r2SCAN meta-GGA gives Ti4VN4 (I4/m) a largest local moment of 1.22 μ_B, a volume magnetization μ0M of 0.17 T, a magnitude of the spin polarization at the Fermi level of 36 % and a min(E_non-FM) − EFM of 30.9 meV per magnetic atom.